Q: What does HSE06 on r²SCAN geometries give for amorphous GaZnO_x (Ga/Zn = 5/1) (without defects) (remark: such values missed their lab check; a learned potential made the glass)?
A: The average magnitude of the ¹⁷O quadrupole coupling constant C_Q (mean of 8 melt-quenched structures) is 5.11 MHz, the minimum over 8 quenched structures of the average absolute quadrupolar coupling C_Q for ¹⁷O is 4.93 MHz, the maximum over 8 quenched structures of the average absolute quadrupolar coupling C_Q for ¹⁷O is 5.39 MHz, the 1σ variation of the mean ¹⁷O C_Q magnitude across 8 quenched samples is 0.17 MHz, the average absolute ⁶⁷Zn quadrupole coupling constant C_Q over 8 quenched models is 21.2 MHz and the minimum mean magnitude of the ⁶⁷Zn nuclear quadrupole coupling constant C_Q over 8 quenched samples is 18.3 MHz.